{"compound": "amorphous HfO2 with 6.7 F per nm²", "system": "reaction [C2H6N]* + MoCl5 → Cl* + [C2H6N]MoCl4 at a full inhibitor layer of (dimethylamino)trimethylsilane (bound by SiMe3(NMe2) + F* → C2H6N* + SiC3H9F; 2.5 per nm²), 1.19 nm² cell", "method": "rev-vdW-DF2//r2SCAN+rVV10", "remark": "not checked against measurements; one patch of a glass that a learned potential made; other bonds change too; the slab has a lower form", "net reaction energy with reactants and products at infinite separation [eV]": -0.97}